DFT results

HISS gives Co2MgAsP (No. 107) a theoretical electronic band gap of 0.00 eV.